Formula & System & Theory & Remark & Result \\
\hline
an adlayer of atomic B on Ir(100) & 1.19 nm² cell & rev-vdW-DF2 & lies above a mixture of thinner and denser layers in rev-vdW-DF2 & E_f per adsorbate at 10.1 nm⁻² (average, referenced to BH₃(g) and H₂(g)) -1.98 eV \\
adlayer of RuCp on Al/Ru-terminated RuAl(110) & 1.77 nm² cell & r2SCAN+rVV10//rev-vdW-DF2 & not checked against measurements; the slab's lower magnetic state isn't used & average formation energy per adsorbed species at 0.6 per square nanometre, referred to solid ruthenium and the gases CH₄ and H₂ 5.46 eV; average formation energy per adsorbed species at 1.1 per square nanometre, referred to solid ruthenium and the gases CH₄ and H₂ 5.45 eV; average formation energy per adsorbed species at 1.7 per square nanometre, referred to solid ruthenium and the gases CH₄ and H₂ 5.48 eV; average formation energy per adsorbed species at 2.3 per square nanometre, referred to solid ruthenium and the gases CH₄ and H₂ 5.52 eV; average formation energy per adsorbed species at 2.8 per square nanometre, referred to solid ruthenium and the gases CH₄ and H₂ 5.62 eV; average formation energy per adsorbed species at 3.4 per square nanometre, referred to solid ruthenium and the gases CH₄ and H₂ 5.68 eV \\
F adlayer on the Al-terminated Ni₂Al₃(10-11) surface & 1.21 nm² cell & rev-vdW-DF2 & not checked against measurements; the surface itself rearranges; may be far too high, as forms that rebuild the surface were set aside & average formation energy per adsorbate at a coverage of 19.0 nm⁻², relative to gas-phase F₂ -4.39 eV; average formation energy per adsorbate at a coverage of 19.9 nm⁻², relative to gas-phase F₂ -4.34 eV \\
atomic C adsorbed on the Al-terminated (110) surface of D0₂₃ ZrAl₃ & 1.47 nm² cell & RPBE//rev-vdW-DF2 & not checked against measurements; the surface itself rearranges; lies above a mixture of thinner and denser layers in rev-vdW-DF2 & E_f per adsorbate at 4.1 nm⁻² (average, referenced to CH₄(g) and H₂(g)) 2.58 eV; E_f per adsorbate at 6.1 nm⁻² (average, referenced to CH₄(g) and H₂(g)) 2.36 eV \\
Cp-covered NiAl(100) surface terminated by Al & 1.0 nm² cell & rev-vdW-DF2 & not checked against measurements; a forced packing, past saturation & E_f per adsorbate at 5.0 nm⁻² (average, referenced to CH₄(g) and H₂(g)) 5.18 eV; E_f per adsorbate at 6.0 nm⁻² (average, referenced to CH₄(g) and H₂(g)) 5.67 eV \\
cyclopentadienyl adsorbates on rhodium (100) & 1.82 nm² cell & optB88-vdW//rev-vdW-DF2 & not checked against measurements; a forced packing, past saturation & E_f per adsorbate at 3.9 nm⁻² (average, referenced to CH₄(g) and H₂(g)) 4.25 eV \\
adlayer of hfac on Al/Cu-terminated θ-CuAl2(101) & 1.88 nm² cell, hfac: hexafluoroacetylacetonate & r2SCAN+rVV10//rev-vdW-DF2 & not checked against measurements; the surface itself rearranges & ⟨ΔE_f⟩ per adsorbate at 0.5 nm⁻² vs. H₂O(g), CH₄(g), HF(g), H₂(g) 8.07 eV; ⟨ΔE_f⟩ per adsorbate at 2.1 nm⁻² vs. H₂O(g), CH₄(g), HF(g), H₂(g) 8.23 eV; ⟨ΔE_f⟩ per adsorbate at 2.7 nm⁻² vs. H₂O(g), CH₄(g), HF(g), H₂(g) 8.29 eV \\
adsorbed phosphorus atoms on the Al/Cu-terminated η2-CuAl(001) surface, indexed with b < c < a & 1.23 nm² cell & r2SCAN+rVV10//rev-vdW-DF2 & not checked against measurements & E_f per adsorbate at 0.8 nm⁻² (average, referenced to PH₃(g) and H₂(g)) -1.37 eV; E_f per adsorbate at 2.4 nm⁻² (average, referenced to PH₃(g) and H₂(g)) -1.25 eV; E_f per adsorbate at 4.1 nm⁻² (average, referenced to PH₃(g) and H₂(g)) -1.17 eV; E_f per adsorbate at 4.9 nm⁻² (average, referenced to PH₃(g) and H₂(g)) -1.16 eV \\